Task: estimate the MS-B86bl result for GaSb₃As₄ (P3̄m1, #164).
Answer: near-Fermi-level density of states (DOS, window half-width ≈ 0.2 eV) 0.417 states/eV per atom

Task: estimate the GGA-PBEsol result for InAuSb₂ (P3m1, #156).
Answer: near-Fermi-level density of states (DOS, window half-width ≈ 0.2 eV) 0.537 states/eV per atom, average electron speed at the Fermi level 6.472 10⁵ m/s, c11 46.65 GPa, c12 46.02 GPa, c13 50.93 GPa and c33 94.20 GPa

Task: estimate the WC result for Ti5Cu (Cmmm) (on the lattice of V5Cu).
Answer: near-Fermi-level density of states (DOS, window half-width ≈ 0.2 eV) 1.490 states/eV per atom

Q: What does HSE give for BaCaAu2Ag2 (P-3m1) (at 2 GPa)?
A: The near-Fermi-level density of states (DOS, window half-width ≈ 0.2 eV) is 0.276 states/eV per atom.